DFT results

| Crystal | Symmetry | Method | Result |
|---|---|---|---|
| K₄Ca₃(CO₃)₅ | P-62m | r2SCAN | volume per atom 15.2 Å³/atom |
| TeIBr | P2₁/m | optB86b-vdW | computed band gap Eg 0.60 eV |